Computed values

orthorhombic Pb₃SrS₄ in Cmmm, orthorhombic, P-for-S substitution (PS) (next to 5 Pb and 1 Sr), on 1 of 16 sublattice sites
functional: MACE-MPA-0 (machine-learned potential)
energy of substitution: 1.59 eV